First-principles data

IrUGe2 (space group Immm) was studied in r²SCAN, where its 6d orbital population per U atom (occupied states) equals 2.7, its mean energy of the filled uranium 6d states measured from the Fermi level equals -3.40 eV, its 5f orbital population per U atom (occupied states) equals 3.0, its mean energy of the filled uranium 5f states measured from the Fermi level equals -0.74 eV, its 5d orbital population per Ir atom (occupied states) equals 7.9 and its mean energy of the filled iridium 5d states measured from the Fermi level equals -3.34 eV. CoCuGeS4 (space group Imma) was studied in r²SCAN, where its V_zz(Cu) equals 0.51 ×10²¹ V/m², its EFG asymmetry parameter η at the Cu site equals 0.45, its unsigned quadrupole coupling constant (QCC) of Cu equals 2.70 MHz, its position of the highest-frequency peak in the copper NQR spectrum equals 1.40 MHz, its V_zz(Co) equals 1.38 ×10²¹ V/m² and its EFG asymmetry parameter η at the Co site equals 0.76. Zr2Sc5 (space group C2/c) was studied in r²SCAN, where its density of electronic states at ε_F equals 0.95 per eV per atom. Pt6CaB4 (space group P-3m1) was studied in r²SCAN, where its mean Bader effective charge Q_B of Ca equals 1.57 e, its mean Bader effective charge Q_B of Pt equals -0.46 e and its mean Bader effective charge Q_B of B equals 0.29 e.